Calculated properties

1. tetragonal MgCu₂SnTe₄ (I4̄2m): PET-OMat-S+D3(BJ) (machine-learned potential) (remark: without LO-TO splitting) highest Γ-point phonon frequency 279 1/cm
2. In5AlAs3Sb3 (Amm2): GGA-PBEsol (remark: without LO-TO splitting) highest Γ-point phonon frequency 200 1/cm